First-principles data

HSE06 gives Hf(AsO$_{4}$)Cl [P4/nmm] a calculated band gap of 6.13 eV. PBE predicts that Pb$_{3}$Lu$_{2}$Te$_{2}$O$_{12}$ [P1] has an energy of formation of -1.71 eV/atom. r2SCAN+U predicts that Sr$_{3}$Fe$_{4}$O$_{7}$ [Cmmm] has a density of 5.09 g/cm³ and an energy above competing phases of 47 meV/atom. r2SCAN+rVV10 predicts that LuAuTe2 [P3m1, no. 156] has an energy of formation of -0.92 eV/atom. r2SCAN predicts that TiNbN$_{3}$ [Cmcm] has an energy of formation of -1.30 eV/atom. the learned potential PET-MAD, at its own relaxed structure and not DFT's gives Hf6Rh8Pt8Si7 [Fm-3m] a volume in a learned potential, at its own relaxed structure of 15.13 Å³ per atom, a formation energy in a learned potential, at its own relaxed structures of -1.033 eV per atom and an energy above rivals in a learned potential, at its own relaxed structures of 36 meV per atom. r2SCAN predicts that LiCaMg [Cmcm] has an energy of formation of -0.08 eV/atom. r2SCAN+rVV10 gives MnAl2Te4 [P-42m] a density of 4.69 g/cm³, an energy above competing phases of 10 meV/atom and a cohesive energy of 3.53 eV/atom. HSE06 gives NaZnAs [P4/nmm] a calculated band gap of 1.15 eV. r2SCAN gives CdS$_{2}$O$_{7}$ (cadmium disulfate) [C2] a calculated least direct gap of 4.99 eV. r2SCAN+U+rVV10 gives MnCrI$_{4}$ [P2$_{1}$2$_{1}$2] an energy of formation of -0.66 eV/atom. r2SCAN gives K$_{2}$Na$_{2}$Gd$_{4}$Nb$_{2}$O$_{13}$ [C2/c] a net moment of 0.00 μB/atom. r2SCAN gives Ca$_{2}$MgWO$_{6}$ (calcium magnesium tungstate) [P2$_{1}$/c] a density of 5.52 g/cm³, an energy above competing phases of -26 meV/atom and a cohesive energy of 6.10 eV/atom. r2SCAN gives BaSrInTaO6 [I-4] a calculated least direct gap of 4.83 eV. r2SCAN+rVV10 predicts that AlAcCl$_{6}$ [P2$_{1}$/m] has a volume of 32.0 Å³/atom. HSE06+D3 gives CsOsTeO$_{6}$ [P4$_{1}$22] a volume of 14.3 Å³/atom.